Calculated properties

| Compound | Space group | Case | Method | Lowest zone-center optical phonon frequency (negative if imaginary) [1/cm] |
|---|---|---|---|---|
| orthorhombic disilicon dinitride oxide | Cmc2<sub>1</sub>, No. 36 | - | DFT (PBEsol) | 177.9 |
| cubic GeSi<sub>7</sub> | P-43m, No. 215 | biaxial ε<sub>∥</sub> = -2.25%, (001) plane | DFT (PBE) | 113.1 |